Bi2Te3-type In2Te3 by hybrid DFT (HSE06) → density of electronic states g(E) within roughly 0.4 eV on either side of the Fermi level 0.221 states/eV per atom